When n = 2 Ruddlesden–Popper Sr₃Ti₂O₇ is calculated with r²SCAN, the Sr-projected mean phonon frequency is 134 cm-1, the Ti-projected mean phonon frequency is 310 cm-1 and the O-projected mean phonon frequency is 382 cm-1.
We ran r²SCAN on N2 W1 Zn1 (space group P6₃/mmc, #194) and found that its Zn-projected mean phonon frequency is 156 cm-1, its W-projected mean phonon frequency is 214 cm-1 and its N-projected mean phonon frequency is 553 cm-1.
We ran r²SCAN on Cu2 Ge4 O13 Sc2 (space group P2₁/m, #11) and found that its Cu-projected mean phonon frequency is 203 cm-1, its Sc-projected mean phonon frequency is 285 cm-1, its Ge-projected mean phonon frequency is 301 cm-1 and its O-projected mean phonon frequency is 473 cm-1.
We ran r²SCAN on Hf2 Pt4 Sb4 Ti1 (space group I-42m, #121) and found that its Hf-projected mean phonon frequency is 137 cm-1, its Ti-projected mean phonon frequency is 242 cm-1, its Pt-projected mean phonon frequency is 118 cm-1 and its Sb-projected mean phonon frequency is 146 cm-1.
We ran r²SCAN on Na2 O7 Si2 Zn2 (space group Ama2, #40) and found that its Na-projected mean phonon frequency is 182 cm-1, its Zn-projected mean phonon frequency is 188 cm-1, its Si-projected mean phonon frequency is 589 cm-1 and its O-projected mean phonon frequency is 493 cm-1.
When Ba2MgO3 (space group C2/c) is calculated with r²SCAN, the Ba-projected mean phonon frequency is 100 cm-1, the Mg-projected mean phonon frequency is 375 cm-1 and the O-projected mean phonon frequency is 319 cm-1.
When Ho1 Li1 O8 W2 (space group P2/c, #13) is calculated with r²SCAN, the Li-projected mean phonon frequency is 288 cm-1, the Ho-projected mean phonon frequency is 125 cm-1, the W-projected mean phonon frequency is 197 cm-1 and the O-projected mean phonon frequency is 473 cm-1.
When D019 MoCo₃ (space group P6₃/mmc, #194) is calculated with r²SCAN, the Mo-projected mean phonon frequency is 184 cm-1 and the Co-projected mean phonon frequency is 218 cm-1.
We ran r²SCAN+rVV10 on Ge1 Se2 Zn1 (space group P3m1, #156) and found that its Zn-projected mean phonon frequency is 144 cm-1, its Ge-projected mean phonon frequency is 120 cm-1 and its Se-projected mean phonon frequency is 139 cm-1.
When Ge3 Na1 P3 (space group Pmc2₁, #26) is calculated with r²SCAN, the Na-projected mean phonon frequency is 133 cm-1, the Ge-projected mean phonon frequency is 179 cm-1 and the P-projected mean phonon frequency is 288 cm-1.
We ran r²SCAN on Cl2 H12 Sr7 (space group P-6, #174) and found that its Sr-projected mean phonon frequency is 120 cm-1, its H-projected mean phonon frequency is 827 cm-1 and its Cl-projected mean phonon frequency is 145 cm-1.
When LiTbO2 (space group Pnma) is calculated with r²SCAN, the Li-projected mean phonon frequency is 415 cm-1, the Tb-projected mean phonon frequency is 142 cm-1 and the O-projected mean phonon frequency is 391 cm-1.
When Al2 Cr3 Cu1 S8 (space group R3m, #160) is calculated with r²SCAN, the Cu-projected mean phonon frequency is 131 cm-1, the Al-projected mean phonon frequency is 300 cm-1, the Cr-projected mean phonon frequency is 238 cm-1 and the S-projected mean phonon frequency is 280 cm-1.
When Cr4 O9 V2 (space group P-3c1, #165) is calculated with r²SCAN+U, the Cr-projected mean phonon frequency is 308 cm-1, the V-projected mean phonon frequency is 298 cm-1 and the O-projected mean phonon frequency is 475 cm-1.
When strontium fluorapatite (Sr₅(PO₄)₃F) is calculated with r²SCAN, the Sr-projected mean phonon frequency is 139 cm-1, the P-projected mean phonon frequency is 643 cm-1, the O-projected mean phonon frequency is 483 cm-1 and the F-projected mean phonon frequency is 230 cm-1.
When NiTeO4 (space group Imma) is calculated with r²SCAN+U, the Ni-projected mean phonon frequency is 228 cm-1, the Te-projected mean phonon frequency is 239 cm-1 and the O-projected mean phonon frequency is 467 cm-1.